| compound | space group | case | functional | remark | result |
|---|---|---|---|---|---|
| single interstitial Zn atom in a-MgSiO3 | - | +2 charge state, average over supercells | r2SCAN | a learned potential made the glass | Bader charge of Zn (at the start of migration) 1.36 e; net spin moment (at the start of migration) 0.0 μB; distance from Zn to its nearest atom (at the start of migration) 1.88 Å; strain energy of the glass (at the start of migration) 3.19 eV |
| bare zinc-blende ZnS(110) | - | surface Zn atom (bonded to 3 S, and to O of the adsorbate; 0.3 Å below the adsorbate-free surface's top heavy atom) beside intact adsorbed MeOH, adsorbed at an areal density of 0.82/nm² | r²SCAN on r²SCAN+rVV10 geometries | - | Bader charge of Zn (ground state) 1.01 e; Bader charge of Zn (with the core hole, counting its charge) 1.52 e |
| ZnSe | - | complex formed by a missing Zn atom and an interstitial H atom, charge -1, atom: Zn with 4 Se at 2.40 to 2.49 Å, 3.9 Å from the defect | r2SCAN | - | Bader charge of Zn (ground state) 0.79 e; change in the Bader charge of Zn (from the perfect crystal) -0.01 e |
| Mo | Im-3m | cleavage along a (100) plane doped with Zn at Mo sites, 2.52 Zn atoms/nm² (1 per 4 primitive in-plane cells), charge-neutral supercell, cleavage plane between atomic layers 1.58 Å apart, Zn in the crystal prior to cleavage | r2SCAN | r2SCAN probably overstates the clean faces' magnetism | Bader charge of Zn -0.16 e; shortest Zn-Mo distance 2.755 Å; expansion normal to the sheet -0.03 Å |
| Ti3SiC2 | P63/mmc | Zn-for-Si substitution | r2SCAN | - | Bader charge of Zn -0.71 e; magnetic moment of Zn 0 μB; relaxation volume 3.2 Å³; shortest Zn-Ti distance 2.73 Å; shortest Zn-Si distance 2.97 Å |
| ZrSi2 | Cmcm | Zn diffusing interstitially, c < a < b setting | r2SCAN | - | Bader charge of Zn (at the transition state) -0.24 e; magnetic moment of Zn (at the transition state) 0 μB; relaxation volume (at the transition state) 18.1 Å³; shortest Zn-Si distance (at the transition state) 2.27 Å; shortest Zn-Zr distance (at the transition state) 2.70 Å |
| CdSe | P63mc | Zn replacing Cd at the I_2 fault, (0001) plane,, net charge 0 e | r²SCAN (VASP) | - | Bader charge of Zn (on the site nearest the fault plane) 0.8 e; shortest Zn-Se distance (on the site nearest the fault plane) 2.487 Å; displacement of Zn off its site (on the site nearest the fault plane) 0.00 Å; Bader charge of Zn (far from the fault) 0.8 e; shortest Zn-Se distance (far from the fault) 2.486 Å; displacement of Zn off its site (far from the fault) 0.01 Å |
| OH-terminated m-ZrO2(-111) (4.5 bridging OH nm⁻²) | - | Zn atom (bonded to 2 C, and to 2 O of the surface) of intact adsorbed ZnEt2, adsorbed at an areal density of 0.75/nm² | r²SCAN on r²SCAN+rVV10 geometries | a bond of the surface opens | Bader charge of Zn (ground state) 0.97 e; Bader charge of Zn (with the core hole, counting its charge) 1.52 e; adsorbate's gain of Bader electrons with the core hole (which overstates the charge transfer) 0.22 |
| alpha-Al2O3 | R-3c | Ge on Al's site next to Zn on Al's site, charge 0, atom: Zn with 6 O at 1.91 to 2.26 Å, part of the defect | r2SCAN | - | Bader charge of Zn (ground state) 1.35 e |
| an extra Zn atom in amorphous Si2N2O | - | charge 0, mean over cells | r2SCAN | a learned potential made the glass | Bader charge of Zn (at the transition state of migration) 0.35 e; net spin moment (at the transition state of migration) 0.0 μB; distance from Zn to its nearest atom (at the transition state of migration) 2.15 Å; strain energy of the glass (at the transition state of migration) 2.95 eV |
| hydroxylated wurtzite ZnO(0001), with 5.6 bridging OH per nm² | - | surface Zn atom (bonded to 4 O; 1.3 Å below the adsorbate-free surface's top heavy atom; one of 3 alike) beside intact adsorbed Hf(NMe2)4, coverage 0.92 per nm² | r²SCAN on r²SCAN+rVV10 geometries | the slab has an unscreened polarization field; a bond of the surface opens | Bader charge of Zn (ground state) 1.29 e; range of the initial-state Zn 2p3/2 shifts over the like atoms (highest less lowest) 0.09 eV |